Simulation summary

Ni3InBi [P-6m2], Cd substituting for In, 1 in 6; DFT (PBE); electronic DOS in a window of about ±0.4 eV centered on the Fermi energy: 0.715 states/eV per atom
cubic Mg3 P2 [Pn-3m], selenium replacing phosphorus, 6.25% Se; hybrid DFT (HSE06); calculated largest spacing between adjacent energy levels near the Fermi level: 1.569 eV; calculated HOMO-LUMO energy gap ΔEHL: 0.000 eV [experiment: undoped Mg3 P2 (Ia-3): band gap 1.6 eV (approximate value)]
orthorhombic N2 O1 Si2 [Cmc2_1], (010) slab, 8.3 Å film; DFT (PBE); calculated Eg (direct): 3.032 eV
ilmenite-type LiNbO3 [R-3], (0001) surface, 4.7 Å film; PBE+D2; ionization potential (IP): 6.61 eV
delafossite PtCoO2, (11-20) slab, 7.0 Å film; PBE+U; WF: 4.32 eV
orthorhombic Au1 Ga1 [Pnma]; DFT (LDA); electronic DOS in a window of about ±0.2 eV centered on the Fermi energy: 0.266 states/eV per atom
C14 HfAl2 [P6_3/mmc], neutral boron interstitial defect, 36-atom cell; AM05; electronic DOS in a window of about ±0.4 eV centered on the Fermi energy: 0.367 states/eV per atom
RhCo2 [P-6m2], Au substituting for Co (site 3 of 5), 4.17% Au; DFT (PBE); cell parameter a: 2.632 Å; unit-cell parameter c: 25.04 Å; ⟨dNN⟩ (dopant site, 12-fold coordination): 2.654 Å; volume change per atom: 1.525 %
Be3CuO4 [Amm2], F substituting for O (next to 4 Be), 1 in 16; DFT (PBE); energy of substitution: -1.50 eV
cubic CdSe [F-43m], (110) slab, 12.9 Å film; hybrid DFT (HSE06); calculated band gap: 2.10 eV [experiment: bulk CdSe (zincblende, F-43m): band gap 1.7 eV (300 K)]
tetragonal BaTiO3; DFT (PBEsol); cell parameter a: 3.967 Å; unit-cell parameter c: 4.070 Å; theoretical density: 6.045 g cm⁻³; avg. NN distance rNN: 2.089 Å; average bond length from Ba to its 8 closest atoms: 2.798 Å [experiment: a = 4.01 Å, density 6000 kg/m³ (tetragonal)]
BeZnO2 [I-42d], (110) surface, 4.6 Å film; HSE06@PBE; calculated Eg (direct): 4.503 eV
rhombohedral Ge1 S2 Sb2 Te2 [R3m], two-dimensional (2D) nanosheet, 1 layer; DFT (LDA) (remark: doubtful); electron affinity: 5.21 eV
CdBe4S3Se2 [R3m], (11-20) surface, 5.4 Å film; hybrid DFT (HSE06); calculated Eg (direct): 3.458 eV
Ag2Cd [Immm]; DFT (PBE); cell parameter a: 3.044 Å; b lattice parameter: 4.133 Å; unit-cell parameter c: 8.957 Å; theoretical density: 9.671 g cm⁻³; avg. NN distance rNN: 2.964 Å; minimum distance between any two atoms: 2.959 Å
rhombohedral ordered ZnGa0.5Al1.5O4 [R-3m]; DFT (PBEsol); volume: 9.7 A^3/atom